DFT results

gas-phase reaction GaH2(NCO) → GaH + HNCO by PBE0-D3(BJ) (remark: not checked against measurements) => enthalpy change of the reaction at 298 K 148.9 kJ/mol, ΔS_rxn at 298 K and 1 bar 128 J/(mol K)
insertion channel of the gas-phase SiCl₂ + GeH₄ reaction leading to GeH₃SiHCl₂ by ωB97M-V//ωB97X-D3(BJ) => ΔH of reaction at 298 K -139.4 kJ/mol, Gibbs free energy of the products relative to the reactants at 100 °C and 1 bar -88.4 kJ/mol, Gibbs free energy of the products relative to the reactants at 200 °C and 1 bar -74.5 kJ/mol, Gibbs free energy of the products relative to the reactants at 300 °C and 1 bar -60.7 kJ/mol, Gibbs free energy of the products relative to the reactants at 400 °C and 1 bar -47.0 kJ/mol
gas-phase reaction Ti(nPr)(NMe2)3 → TiH(NMe2)3 + propene by PBE0-D3(BJ) (remark: not checked against measurements) => enthalpy change of the reaction at 298 K 121.3 kJ/mol, ΔS_rxn at 298 K and 1 bar 172 J/(mol K)
gas-phase reaction SiCl3N(C(CH3)(NCH(CH3)2))(CH(CH3)2) → SiCl3N(C(CH3)(NCH(CH3)2))(CHCH3) + CH3 by ωB97M-V//PBE0-D3(BJ) (remark: not checked against measurements) => molar reaction enthalpy at 298 K 323.8 kJ/mol
vapor-phase conversion of TiF₄ and CH₃ into TiF₃ and CH₃F by an abstraction mechanism by ωB97M-V//ωB97X-D3(BJ) (remark: this method missed its lab check on transition metals' reaction enthalpies) => ΔH of reaction at 298 K 70.6 kJ/mol, Gibbs free energy of the products relative to the reactants at 100 °C and 1 bar 62.6 kJ/mol, Gibbs free energy of the products relative to the reactants at 200 °C and 1 bar 61.2 kJ/mol, Gibbs free energy of the products relative to the reactants at 300 °C and 1 bar 60.1 kJ/mol, Gibbs free energy of the products relative to the reactants at 400 °C and 1 bar 59.4 kJ/mol
gas-phase reaction CH3C(O)CHCO → CH3C(CH)O + CO by ωB97M-V//PBE0-D3(BJ) (remark: not checked against measurements; a ground state's spin is unsure) => molar reaction enthalpy at 298 K 319.1 kJ/mol
bimolecular gas-phase exchange Al(CH₃)₂Cl + SiH₂Cl₂ → AlH(CH₃)Cl + SiHCl₂CH₃ by PW6B95-D3(BJ)//ωB97X-D3(BJ) (remark: not checked against measurements) => ΔH of reaction at 298 K -10.0 kJ/mol
bimolecular gas-phase exchange GaF₃ + Al(CH₃)₂Cl → GaClF₂ + Al(CH₃)₂F by r2SCAN-D4//ωB97X-D3(BJ) (remark: not checked against measurements) => ΔH of reaction at 298 K -56.7 kJ/mol
gas-phase reaction AsH2(tBu) + H2O → AsH(tBu)(OH) + H2 by PBE0-D3(BJ) (remark: not checked against measurements) => enthalpy change of the reaction at 298 K 31.2 kJ/mol, ΔS_rxn at 298 K and 1 bar -26 J/(mol K)
gas-phase reaction Co(tmeda)Cl2 → Co(CH3N(CH2)CH2CH2N(CH3)CH3)Cl + HCl, tmeda: tetramethylethylenediamine by r2SCAN-D4//PBE0-D3(BJ) (remark: not checked against measurements; a ground state's spin is unsure) => molar reaction enthalpy at 298 K 251.1 kJ/mol
gas-phase reaction Al(C2H5)2(hfac) → Al(C2H5)(hfac) + C2H5, hfac: hexafluoroacetylacetonate by r2SCAN-D4//PBE0-D3(BJ) (remark: not checked against measurements) => molar reaction enthalpy at 298 K 211.8 kJ/mol
gas-phase reaction TaBr4 → TaBr3 + Br by ωB97M-V//PBE0-D3(BJ) (remark: not checked against measurements; a ground state's spin is unsure) => molar reaction enthalpy at 298 K 355.5 kJ/mol
gas-phase reaction Al(CH3)3 + Si(OH)3(Si(OH)3) → Al(Si(OH)3)(CH3)2 + Si(OH)3(CH3), second reactant: a molecular model of an oxygen vacancy, which is an Si-Si bond; surface modeled: silica by CCSD(T)//ωB97X-D3(BJ) (remark: not checked against measurements; the pair has a much lower bound form, so the molecule may stay on the site instead) => ΔH of reaction at 298 K -8.8 kJ/mol
gas-phase silylation WH2Cp2 + SiH2Cl2 → WH(SiHCl2)Cp2 + H2 by PBE0-D3(BJ)//ωB97X-D3(BJ) (remark: not checked against measurements) => ΔH of reaction at 298 K -66.9 kJ/mol
gas-phase reaction Fe(acac)3 + HF → FeF(acac)2 + Hacac, acac: acetylacetonato by PBE0-D3(BJ) (remark: not checked against measurements; a ground state's spin is unsure) => enthalpy change of the reaction at 298 K 4.1 kJ/mol, ΔS_rxn at 298 K and 1 bar 62 J/(mol K)
gas-phase reaction HfCpCl3 + Si(NH2)4 → Hf(NHSi(NH2)3)CpCl2 + HCl, second reactant: a molecular model of an amino group; surface modeled: silicon nitride by PW6B95-D3(BJ)//ωB97X-D3(BJ) (remark: not checked against measurements; the pair has a much lower bound form, so the molecule may stay on the site instead; the new group bends back onto the metal, which a surface may not allow) => ΔH of reaction at 298 K 19.0 kJ/mol
gas-phase reaction CH3CCC(CH3)O → CH3C(O)CCCH2 + H by PBE0-D3(BJ) (remark: not checked against measurements) => molar reaction enthalpy at 298 K 356.1 kJ/mol, ΔS_rxn (298 K, 1 bar) 113 J/(mol K)
protonolysis reaction SiCl(CH₃)₃(g) + CH₃OH(g) → SiCl(CH₃)₂(OCH₃)(g) + CH₄(g) by r2SCAN-D4//ωB97X-D3(BJ) => ΔH of reaction at 298 K -114.4 kJ/mol
gas-phase reaction Mg(NEtMe)2 + H2O → Mg(NEtMe)(OH) + HNEtMe by PBE0-D3(BJ) (remark: not checked against measurements) => enthalpy change of the reaction at 298 K -56.0 kJ/mol, ΔS_rxn at 298 K and 1 bar 54 J/(mol K)
gas-phase reaction MoO2(iPr-amd)2 + H2 → MoO2H(iPr-amd) + HiPr-amd, iPr-amd: N,N'-diisopropylacetamidinato by ωB97M-V//PBE0-D3(BJ) (remark: not checked against measurements) => enthalpy change of the reaction at 298 K 69.9 kJ/mol, reaction Gibbs energy, Δ_rG, at T = 298 K and p = 1 bar 36 kJ/mol, reaction Gibbs energy, Δ_rG, at T = 500 K and p = 1 bar 13 kJ/mol, reaction Gibbs energy, Δ_rG, at T = 700 K and p = 1 bar -8 kJ/mol
gas-phase reaction BiH2(NHtBu) → BiH2(NH2) + Me2C=CH2 by PBE0-D3(BJ) (remark: not checked against measurements) => enthalpy change of the reaction at 298 K 69.7 kJ/mol, ΔS_rxn at 298 K and 1 bar 184 J/(mol K)
gas-phase reaction HfI4 + Si(OCH3)(OSiH3)3 → Hf(CH3O)I3 + SiI(OSiH3)3, second reactant: a molecular model of a methoxy group; surface modeled: silica by PW6B95-D3(BJ)//ωB97X-D3(BJ) (remark: not checked against measurements) => ΔH of reaction at 298 K 16.5 kJ/mol
the gas-phase reaction Al(dmap)(CH3)2 → Al(CH3N(CH2)CH2CH(CH3)O)(CH3) + CH4, dmap: 1-dimethylamino-2-propoxide by PBE0-D3(BJ) (remark: not checked against measurements) => molar reaction enthalpy at 298 K 102.2 kJ/mol, ΔS_rxn (298 K, 1 bar) 134 J/(mol K)
gas-phase reaction Al(CH3CH(CH2)CH3)2Cl → Al(CH3CH(CH2)CH3)2 + Cl by CCSD(T)//PBE0-D3(BJ) (remark: not checked against measurements) => molar reaction enthalpy at 298 K 509.6 kJ/mol